Computed values

formula & symmetry & case & theory & remark & net magnetic moment [μB per atom] & experiment \\
\hline
Cu$_{7}$W & Fm$\bar{3}$m & on the lattice of WCo7 & PBEsol & - & 0.00 & - \\
NiPdF$_{6}$ & R$\bar{3}$ & spins up-up-down-down & PBEsol & - & 0.00 & NiPdF6 (LiSbF6 type, R-3): saturation moment per atom = 0.177 μB (4.2 K, magnetization vs 1/H) \\
Co$_{5}$Ge$_{2}$Si$_{3}$ & P2/m & - & LDA (VWN) & - & 0.17 & - \\
Sn$_{2}$FeTi$_{5}$O & Cm & - & HSE06 & - & 0.39 & - \\
Pt$_{7}$Mn & I4/mmm & +0.5% uniaxial strain along [110] & N12 & - & 0.59 & - \\
CoIrLaO$_{6}$ & P312 & at 4 GPa & optB88-vdW & - & 0.27 & - \\
brownmillerite Fe$_{2}$Sr$_{2}$O$_{5}$ & Pbcm & - & r²SCAN+rVV10 & - & 1.05 & - \\
CoFCl & P2$_{1}$/m & spins up-down-up-down & HSE06 & - & 0.00 & - \\
NpSb & Fm$\bar{3}$m & - & optB88-vdW & - & 1.99 & - \\
MnCu$_{2}$GeS$_{4}$ & I$\bar{4}$2m & +1% biaxial strain in the (001) plane & r²SCAN & - & 0.62 & - \\
Ni$_{3}$FeS$_{4}$ & P$\bar{4}$3m & +3% biaxial strain in the (001) plane & LDA & - & 0.08 & - \\
Sr2RuRhO6 & R-3 & - & mBEEF & - & 0.30 & - \\
MnN$_{2}$Se$_{2}$ & P$\bar{3}$m1 & +3% biaxial strain in the (0001) plane, other dimensions held & vdW-DF2 & - & 0.59 & - \\
ZnPt$_{4}$Fe & P4/mmm & - & PBEsol & - & 0.60 & - \\
Pb$_{3}$SnIn$_{2}$Fe$_{6}$ & Imm2 & at 9 GPa & PBEsol & not the ground state & 0.84 & - \\
Ni$_{2}$PtMn & P4/mmm & - & r²SCAN & - & 1.36 & - \\